Computed values

HgAlSiAs3 (C222, #21), (301) face | r2SCAN+rVV10 | surface energy: 0.69 J/m²